| crystal | symmetry | method | rms vibrational amplitude of Ca in the a direction at 298 K [Å] | square root of the b-axis mean-square displacement of Ca at 298 K [Å] | rms vibrational amplitude of calcium in the c direction at 298 K [Å] | rms vibrational amplitude of Ni in the a direction at 298 K [Å] | square root of the b-axis mean-square displacement of Ni at 298 K [Å] | rms vibrational amplitude of nickel in the c direction at 298 K [Å] |
|---|---|---|---|---|---|---|---|---|
| Ca1 Ni2 O5 | Pmmn | r²SCAN+U | 0.075 | 0.126 | 0.093 | 0.067 | 0.065 | 0.081 |